First-principles data

formula	symmetry	case	functional	calculated lowest direct bandgap [eV]	experimental value
Ga4Se3S	Pmc21	-	HSE06+D3	2.071	-
stannite CdCu2SiTe4	-	-	GGA-PBEsol	0.387	-
α-MgCl2	R-3m	sheet, 1 layer	r²SCAN+D3(BJ)	7.093	bulk MgCl2 (R-3m): band gap = 9.2 eV
CdHgS2 (11-20) surface	P3m1	thickness t = 6.2 Å	HSE12s	2.631	-